Pt4Fe2WMo (P4/mmm), 1/1 superlattice by EAM (force field) → shear modulus (Hill average) 49.87 GPa, Young's modulus (Hill average) 138.1 GPa, elastic constant C11 315.0 GPa, elastic constant C12 119.5 GPa, elastic constant C13 179.6 GPa, elastic constant C33 218.0 GPa
In2SeS, sheet, two layers, parallel, S over In by r2SCAN+D3(BJ) (remark: doubtful) → electron affinity 4.34 eV
Ta2YLaO8 (P2/c), 2/2 superlattice by HSE → energy of formation -3.42 eV per atom
In4Sb (P-3m1) by r²SCAN → energy of formation 0.07 eV per atom
Pb3SnSe2Te2 (Cm) by TM → onset of strong absorption (10 per μm) 1.215 eV, reflectance at 589 nm 62.47 %, refractive index at 589 nm 5.934, extinction coefficient at 589 nm 3.894, refractive index at 193 nm 1.043, extinction coefficient at 193 nm 1.759
perovskite-type rubidium niobate (Amm2) by SevenNet-l3i5 (machine-learned potential) → energy of formation -2.37 eV per atom
Ni2BC (Amm2), 1/1 superlattice by GGA-PBEsol → energy of formation 0.12 eV per atom
SrBaCs2Sb2 (Pmma), 2/2 superlattice by HSE → density 3.993 g/cm³, mean distance to the nearest neighbour 3.541 Å, lattice constant a 8.261 Å, lattice constant b 16.61 Å, lattice constant c 8.900 Å, mean distance from Sr to its 4 nearest neighbours 3.348 Å
Ti4CO2N (P4/mmm), 1/1 superlattice by GGA-PBEsol → density of states within about 0.4 eV of the Fermi level 0.497 states/eV per atom
SnCoMn2 (F-43m) by MACE-MPA-0 (machine-learned potential) → volume 13.8 Å³ per atom
MoVC2 (P3m1), 4/4 superlattice by DFT-LDA (remark: doubtful) → net moment 0.00 μB per atom
MnCuNaTe2 (P3m1) by GGA-PBEsol → net moment 1.00 μB per atom